DFT results

## gas-phase dissociative electron attachment e⁻ + Ta(NtBu)H2 → TaH2 + NtBu⁻
CCSD(T)//ωB97X-D3(BJ) results
remark: not checked against measurements; a ground state's spin is unsure
0 K thermochemical threshold energy: 6.27 eV

## silicon, boron interstitial defect (B_{i}), charge 0, spin 1/2, about Cs symmetry, nucleus: Si with 4 Si at 2.32 to 2.35 Å, 6.67 Å from the atom with the most spin
HSE06 hybrid DFT results
remark: this charge is never the stable one; the isotropic part lacks core polarization
Si-29 contact hyperfine constant: -16.9 MHz
anisotropic ²⁹Si hyperfine constant b (A∥ = a + 2b): -1.90 MHz

## gallium phosphide, phosphorus monovacancy (V_{P}), charge +2, spin 1/2, about C3v symmetry, nucleus: Ga with 4 P at 2.35 to 2.40 Å, 3.66 Å from the atom with the most spin, mean of 6 alike
HSE06 hybrid DFT results
remark: this charge is never the stable one; the isotropic part lacks core polarization
principal value of A(⁶⁹Ga) closest to zero: 21.6 MHz
⁶⁹Ga A-tensor eigenvalue of intermediate magnitude: 22.1 MHz
gallium-69 hyperfine parameter along the principal axis of strongest coupling: 26.2 MHz

## GaMe3 adsorbed on hydroxylated monoclinic HfO2(001), with 7.6 bridging OH per nm², coverage 0.95 per nm², intact
r2SCAN+rVV10 results
remark: not checked against measurements
E_ads (negative for stable adsorption): -1.18 eV

## clean Mo(110) surface, O atom (bonded to C and Si, and to Mo of the surface) of intact adsorbed SiMe3(OEt), surface coverage 0.89 nm⁻²
RPBE ΔSCF on r2SCAN+rVV10 geometries results
remark: its lab check passed, but had no case like this
EB(O 1s) (EF = 0, calibrated to one experimental line): 532.79 eV

## amorphous oxide of In and Ga in the atomic ratio 1:5, O atom (bonded to 2 In and 2 Ga at 1.87 to 2.25 Å), defect-free, melt-quenched sample 2
r2SCAN with semicore states results
remark: such values missed their lab check; a learned potential made the glass
NQCC C_Q for ¹⁷O: -3.38 MHz

## amorphous mixed oxide of indium, gallium and zinc in the atomic proportions 1:1:4, Zn atom (bonded to 4 O at 1.92 to 1.99 Å), defect-free, melt-quenched sample 4
LAK on r2SCAN geometries results
remark: such values missed their lab check; a learned potential made the glass
⁶⁷Zn quadrupolar coupling constant C_Q: -19.4 MHz

## one Co atom on free-standing monolayer 1T-PtSe2 with two Se vacancies, one in each face and as close as they can be, where it lands
r2SCAN+rVV10 results
Bader charge of Co: 0.59 e
Hirshfeld atomic spin moment, Co: 2.24 Bohr magnetons
spin moment of the whole cell (N↑ − N↓): 3 Bohr magnetons
minimum Co–Pt distance: 2.39 Å

## F-43m InP containing 3.1×10²⁰ cm⁻³ of Cd_In defects (1.56% of In sites), periodically repeated neutral impurity, at the pure host's r2SCAN+rVV10 lattice constants, SOC not included
r2SCAN meta-GGA results
remark: the same calculation in HSE06 missed its lab check
absorption-edge blueshift: 0.187 eV
hole conductivity effective mass: 0.515 m₀
plasma energy Ep without background dielectric screening: 0.906 eV

## ferroelectric lithium tantalate [R3c, rhombohedral], silicon atom occupying a tantalum lattice site (Si_{Ta}), μi = μi(pure element) for every species
r2SCAN with HSE06 band edges results
remark: not checked against measurements
defect formation enthalpy with the Fermi energy at midgap: 3.23 eV
stable charge state q at midgap EF: -1 e

## hydroxylated m-ZrO2(-111) slab with 4.5 bridge-bonded OH per nm² of surface, C atom (in C2H3O2; bonded to 3 H and C) of reacted acetic acid (split into C2H3O2 (on Zr) and H (on O)), surface coverage 0.75 nm⁻²
r2SCAN ΔSCF on r2SCAN+rVV10 geometries results
remark: not checked against measurements; other products may be lower
C 1s binding energy shift relative to C bonded to 3 H and C in gas-phase AcOH: -1.48 eV
initial-state contribution to the C 1s core-level shift relative to C bonded to 3 H and C in gas-phase AcOH: 0.05 eV
final-state contribution to the C 1s core-level shift relative to C bonded to 3 H and C in gas-phase AcOH: -1.53 eV

## Al(CH3)Cl adsorbed on Ru(0001)
rev-vdW-DF2 results
remark: some starts fell apart, so it may be short-lived
nearest surface Ru distance from adsorbate Al: 2.56 Å
nearest surface Ru distance from adsorbate Cl: 2.47 Å
internal Al-C bond length of the adsorbate: 1.96 Å
internal C-H bond length of the adsorbate: 1.10 Å
internal Al-Cl bond length of the adsorbate: 2.33 Å

## Mo3Si4Y2 [P21/c, monoclinic], DFT-r2SCAN optimised structure, c0 < a0 < b0
r2SCAN meta-GGA results
ρ0λ from the directionally averaged conductivity in the constant-mean-free-path approximation: 53.0 ×10⁻¹⁶ Ω m²

## InGaZnO4 in the amorphous state, O atom (bonded to 3 In and 1 Ga; 2.81 Å from the defect) at an O vacancy holding two H (charge 0; as two H on metals; the missing O was bonded to 2 In and 1 Zn; nearest metals In at 2.0 Å, In at 2.4 Å, Zn at 3.2 Å, Ga at 3.3 Å and Ga at 3.6 Å)
LAK on r2SCAN geometries results
remark: such values missed their lab check; a learned potential made the glass; the sign means little, as η is near 1
NQCC C_Q for ¹⁷O: -2.26 MHz

## hexagonal lanthanum oxide [P-3m1, trigonal], zinc interstitial defect (Zn_{i})
r2SCAN with HSE06 band edges results
remark: a lower state may be missing; a charge may not be stable; a further charge may be stable
q_min (lowest stable charge state): -4 e

## one H substituting for O in amorphous In-Ga-Zn oxide (In:Ga:Zn = 1:3:2), q = +1, d(H–Ga) = 1.56 Å, d(H–Zn) = 1.91 Å, d_min(H···O) = 2.53 Å
r2SCAN meta-GGA results
remark: a learned potential made the glass; this method's wavenumbers just missed their lab check
wavenumber of the stiffest harmonic H mode: 1939 cm^-1
Bader charge of H: -0.43 e